First-principles data

CsCl-type CoSi; DFT-r2SCAN; mean atomic volume 10.5 Å^3/atom
ordered Mg<sub>0.25</sub>Cd<sub>0.5</sub>Zn<sub>0.25</sub>Te (space group No. 8), strained +4.5% in shear between [100] and [010]; GLLB-SC; direction-averaged hole mass m<sub>h</sub> (harmonic mean) 0.282 m_0
SiO2 (space group P6222); DFT-HSE06; calculated band gap E<sub>g</sub> 7.45 eV [lab value: SiO2 (quartz, P3121): band gap = 9.0 eV (approximate)]
CrNb<sub>3</sub>N<sub>4</sub> (space group No. 44), P = 3 GPa; optB88-vdW; D(E<sub>F</sub>) 0.357 states/eV per atom
InGaN2 (space group R3m); PET-OMat-S (machine-learned potential); mean atomic volume 13.9 Å^3/atom
Sb<sub>2</sub>Sr<sub>2</sub>CaFe<sub>2</sub>O<sub>8</sub> (space group No. 139); r2SCAN+rVV10 (remark: doubtful); ΔH<sub>f</sub> -2.00 eV per atom
tetragonal Ni₂NdSi₂ (space group I4/mmm); DFT-PBEsol; magnetic moment 0.68 Bohr magnetons per atom
half-Heusler RuTiSb; DFT-PBEsol; ΔH<sub>f</sub> -0.44 eV per atom